Calculated properties

Compound, Space group, Case, Theory, Result
rhombohedral VTi₂ScO₆, R3, R3 order with 62% unlike pairs, DFT (PBEsol), net magnetization 0.19 μ_B/atom
Mo4Cr, I4/m, -, TM, N(E) within ~0.2 eV of EF 0.663 states/eV per atom
Ba4RhP, C2/m, +1.6% biaxial strain in the (001) plane, r2SCAN meta-GGA, theoretical electronic band gap 0.00 eV
K2SiAsP, Ima2, -2.4% uniaxial strain along [001], DFT (PBEsol), theoretical Eg (direct) 1.469 eV